First-principles data

the Ir-Cu compound IrCu (No. 166) (initial space group C2/m) was studied in PBEsol (remark: doubtful), where its electronic DOS in a window of about ±0.2 eV centered on the Fermi energy equals 1.107 states/eV per atom and its E − E(CuPt-type) equals -10.10 meV per atom.
Within PBE, Ba2RuTaO6 (barium ruthenium tantalum oxide) (No. 123) is found to have an electronic DOS in a window of about ±0.2 eV centered on the Fermi energy of 0.290 states/eV per atom, a spin polarization ratio near the Fermi energy of -30.85 % and a largest local spin magnetic moment μ_spin of 0.580 μ_B.
SnSi3C2Ge2 (Pmm2) (+1.5% uniaxial strain along [010], other dimensions held) was studied in PBE, where its electronic DOS in a window of about ±0.2 eV centered on the Fermi energy equals 0.337 states/eV per atom.
Within LDA, Ru3HgC (ruthenium mercury carbide) (No. 221) (same cell size and shape as Fe3HgC) is found to have an electronic DOS in a window of about ±0.2 eV centered on the Fermi energy of 0.941 states/eV per atom.
PtReS4 (platinum rhenium sulfide) (No. 10) (same cell size and shape as PtReSe4) was studied in rev-vdW-DF2, where its electronic DOS in a window of about ±0.2 eV centered on the Fermi energy equals 0.597 states/eV per atom.
Within PBEsol, HfZrTiN3 (hafnium zirconium titanium nitride) (No. 156) ((0001) in-plane biaxial strain of +2.4%) is found to have an electronic DOS in a window of about ±0.2 eV centered on the Fermi energy of 0.352 states/eV per atom, an E(ε) − E(0) of 17.59 meV per atom and an average in-plane stress (σ_xx + σ_yy)/2 (tensile > 0) of 10.65 GPa.
Within PBE, the Y-Ag-In compound YAg4In (No. 216) (remark: doubtful) is found to have an electronic DOS in a window of about ±0.2 eV centered on the Fermi energy of 0.073 states/eV per atom.
Ta3MoO6 (tantalum molybdenum oxide) (No. 146) was studied in r2SCAN, where its electronic DOS in a window of about ±0.2 eV centered on the Fermi energy equals 0.518 states/eV per atom.
Within PBE, HfNbN2 (C2/m) (-1.2% uniaxial strain along [100]) is found to have an electronic DOS in a window of about ±0.2 eV centered on the Fermi energy of 0.343 states/eV per atom, an E(ε) − E(0) of 2.067 meV per atom and a uniaxial stress (+ tensile, − compressive) of -5.003 GPa.
Within TPSS, Sr2TiCoO6 (strontium titanium cobalt oxide) (No. 123) is found to have an electronic DOS in a window of about ±0.2 eV centered on the Fermi energy of 0.438 states/eV per atom, a spin polarization ratio near the Fermi energy of -87.76 % and a largest local spin magnetic moment μ_spin of 0.940 μ_B.
Au2PbSnO4 (gold lead tin oxide) (No. 164) was studied in LDA, where its electronic DOS in a window of about ±0.2 eV centered on the Fermi energy equals 0.329 states/eV per atom.
TaTiCN (No. 123) was studied in PBEsol, where its electronic DOS in a window of about ±0.2 eV centered on the Fermi energy equals 0.360 states/eV per atom, its mean carrier speed at the Fermi energy equals 7.667 10⁵ m/s, its Hill shear modulus equals 214.8 GPa, its aggregate Young's modulus Y (VRH) equals 526.8 GPa, its single-crystal elastic constant C11 equals 589.7 GPa and its single-crystal elastic constant C12 equals 244.2 GPa.
Within PBE+D3(BJ), Zr2S3Te (No. 156) ((0001) in-plane biaxial strain of +1.5%) is found to have an electronic DOS in a window of about ±0.2 eV centered on the Fermi energy of 0.472 states/eV per atom, an E(ε) − E(0) of 4.022 meV per atom and an average in-plane stress (σ_xx + σ_yy)/2 (tensile > 0) of 1.842 GPa.
fluorite hafnium dihydride (No. 225) was studied in LDA, where its electronic DOS in a window of about ±0.2 eV centered on the Fermi energy equals 0.399 states/eV per atom and its mean carrier speed at the Fermi energy equals 2.881 10⁵ m/s.
Within LAK, RuNi (R-3m) is found to have an electronic DOS in a window of about ±0.2 eV centered on the Fermi energy of 1.164 states/eV per atom and a mean carrier speed at the Fermi energy of 4.128 10⁵ m/s.
Within rev-vdW-DF2, Ti2PtS4Se2 (P-3m1) is found to have an electronic DOS in a window of about ±0.2 eV centered on the Fermi energy of 0.191 states/eV per atom.